First-principles data

- Sn₂ZnCdRb₄ (C2/m, monoclinic): PBEsol lowest optical phonon at the zone centre (negative if imaginary) 38.53 cm⁻¹
- Ga₅PAs₃Sb (Imm2, orthorhombic): r2SCAN formation energy -0.39 eV per atom
- GeBiSbTe₄, two-dimensional structure, +2.4% biaxial strain in its plane: PBEsol (remark: doubtful) ionization energy 5.32 eV
- NaLi2AcP2 (P-3m1): PBEsol electron effective mass 0.41 electron masses
- Cu₅W (Amm2, orthorhombic), -1.5% biaxial strain in the (100) plane: PBEsol volume 12.1 Å³ per atom
- Hg2Zn3Se3Te2 (Cm): r2SCAN hole mass (harmonic mean over directions) 0.134 m_e
- Ga₄Co₂Sc (R-3m, rhombohedral), on the lattice of ScIr2Ga4: MACE-MPA-0 (machine-learned potential) bulk modulus 62 GPa
- LaHf (Pm-3m): RPA@r2SCAN formation energy 0.39 eV per atom
- BiPd₂Te (P-6m2, hexagonal): MACE-MPA-0 (machine-learned potential) elastic constant C44 24.74 GPa, Poisson's ratio (Hill average) 0.373, longitudinal speed of sound in a polycrystal 3.341 km/s, transverse speed of sound in a polycrystal 1.506 km/s, elastic Debye temperature 178.5 K
- Zn₃PbSe₃Te (Imm2, orthorhombic): HSE06 calculated band gap 1.12 eV
- Sr2FeMoSe6 (Fm-3m): PBEsol density of states within about 0.2 eV of the Fermi level 0.901 states/eV per atom, spin polarisation near the Fermi level -3.57 %
- Rb2CaBr4 (I4/mmm): GW (G0W0 from r2SCAN) calculated smallest direct gap 6.819 eV
- ZnHgMg₃S₅ (R3m, rhombohedral): r2SCAN calculated smallest direct gap 1.649 eV
- BiInSe₂ (R3m, rhombohedral), R3m order with 55% unlike pairs: r2SCAN energy relative to the R3m order with 40% unlike pairs 27.88 meV/atom
- La3RuSn (Pm-3m): SOGGA Poisson's ratio (Hill average) 0.293, longitudinal speed of sound in a polycrystal 3.796 km/s, transverse speed of sound in a polycrystal 2.054 km/s, elastic Debye temperature 218.5 K
- double perovskite YbNaCs₂Cl₆, +2.4% biaxial strain in the (001) plane: rSCAN (remark: doubtful) hole mass (harmonic mean over directions) 1.984 m_e
- Cd₂Zn₂S₂SeTe (Fmm2, orthorhombic): PBEsol median energy of the optical transitions 4.911 eV, energy relative to the C2 order 9.628 meV/atom
- Pt₄Cr (P-1, triclinic): PET-OMat-S (machine-learned potential) formation energy -0.17 eV per atom
- Mo₃TiSe₆Te₂ (Imm2, orthorhombic): r2SCAN+D3(BJ) volume 22.0 Å³ per atom
- Au₄RbFr₃ (Pmmm, orthorhombic): PET-MAD-S 1.6 (machine-learned potential) volume 39.5 Å³ per atom
- WNbS₃Se (R3m, rhombohedral): GFN1-xTB (tight binding) volume 16.8 Å³ per atom
- In4GaScSb6 (Pmm2): Hartree-Fock calculated smallest direct gap 5.768 eV
- Ni₂Pd₂CoFe₅ (P4/mmm, tetragonal), -2% biaxial strain in the (001) plane: PBEsol strain normal to the (001) plane 2.680 %
- Co₂Sc₂Ge₃ (Cmcm, orthorhombic): PET-OMat-S (machine-learned potential) bulk modulus 120 GPa